compound & system & method & remark & segregation energy from a substitutional site in bulk Mo (negative if bound) [eV] \\
\hline
bcc Mo Σ5 (310)[001] symmetrical tilt grain boundary with Ir impurity & substitutional at the most compressed Mo site, one solute per 0.78 nm² & r2SCAN & this method missed its lab check & -0.04 \\